PBE+D3(BJ) gives monoclinic TaSnSe₂S₂ (Pm, #6) a mean spacing of the layers of 5.805 Å.

PBE+D3(BJ) gives monoclinic HgPBr (Cm, #8) a mean spacing of the layers of 5.125 Å.

PBE+D3(BJ) gives TaMoSe4 (C2/m) a mean spacing of the layers of 6.281 Å.

PBE+D3(BJ) predicts that monoclinic Sn₄S₇Se (Cm, #8) has a mean spacing of the layers of 5.839 Å.

PBE+D3(BJ) predicts that monoclinic ZrTiSn₂Se₈ (P2/m, #10) has a mean spacing of the layers of 5.916 Å.

PBE+D3(BJ) gives monoclinic HfTiS₄ (P2/m, #10) a mean spacing of the layers of 5.636 Å.

PBE+D3(BJ) predicts that monoclinic HfZrSe₂Te₂ (P2/m, #10) has a mean spacing of the layers of 6.404 Å.

PBE+D3(BJ) gives monoclinic Hf₂TiS₆ (C2/m, #12) a mean spacing of the layers of 5.682 Å.

PBE+D3(BJ) predicts that monoclinic W₂MoS₃Se₃ (Cm, #8) has a mean spacing of the layers of 6.227 Å.

PBE+D3(BJ) predicts that In8Te2Se5S (Pm) has a mean spacing of the layers of 8.431 Å.

r²SCAN+D3(BJ) predicts that monoclinic NbSnS₃Se (Cm, #8) has a mean spacing of the layers of 5.860 Å.

PBE+D3(BJ) predicts that monoclinic As₂Se₃ (C2/m, #12) has a mean spacing of the layers of 6.566 Å.

PBE+D3(BJ) predicts that monoclinic SnPtS₂Se₂ (C2/m, #12) has a mean spacing of the layers of 5.737 Å.

PBE+D3(BJ) gives Bi4Sb2Te9 (C2/m) a mean spacing of the layers of 10.07 Å.

PBE+D3(BJ) predicts that monoclinic YCI (C2/m, #12) has a mean spacing of the layers of 10.36 Å.

PBE+D3(BJ) gives W2Se3Te (P21/m) a mean spacing of the layers of 6.562 Å.

PBE+D3(BJ) gives monoclinic WTeSe (Pm, #6) a mean spacing of the layers of 6.571 Å.

rev-vdW-DF2 gives monoclinic Bi₂SbGaTe₆ (Cm, #8) a mean spacing of the layers of 10.14 Å.

rev-vdW-DF2 predicts that monoclinic MoSeTe (C2/m, #12) has a mean spacing of the layers of 6.867 Å.

rVV10 predicts that MnPSe3 (C2/m) (remark: not the ground state) has a mean spacing of the layers of 6.724 Å.

PBE+D3(BJ) predicts that monoclinic TaNbO₂S₂ (Cm, #8) has a mean spacing of the layers of 5.673 Å.

PBE+D3(BJ) predicts that Sn3S2Se4 (Cm) has a mean spacing of the layers of 5.945 Å.

PBE+D3(BJ) predicts that monoclinic MoReS₄ (C2/m, #12) has a mean spacing of the layers of 6.023 Å.

r²SCAN+D3(BJ) gives TaWS2Te2 (Cm) a mean spacing of the layers of 6.449 Å.

PBE+D3(BJ) gives monoclinic InBr₃ (C2/m, #12) a mean spacing of the layers of 6.350 Å.

PBE+D3(BJ) predicts that monoclinic ZrSnS₄ (P2/m, #10) has a mean spacing of the layers of 5.702 Å.

rev-vdW-DF2 predicts that monoclinic Ge₂Sb₄SeTe₇ (Cm, #8) has a mean spacing of the layers of 13.62 Å.

PBE+D3(BJ) predicts that monoclinic NbSnS₂Se₂ (Cm, #8) has a mean spacing of the layers of 5.708 Å.

r²SCAN+rVV10 gives monoclinic MgP₂SnS₆ (C2, #5) a mean spacing of the layers of 6.549 Å.

PBE+D3(BJ) predicts that monoclinic Sn₄Se₃S₅ (Cm, #8) has a mean spacing of the layers of 5.888 Å.

PBE+D3(BJ) gives Sn2S3Se (Cm) a mean spacing of the layers of 5.871 Å.

PBE+D3(BJ) gives monoclinic SnGeBi₄Se₈ (Cm, #8) a mean spacing of the layers of 13.03 Å.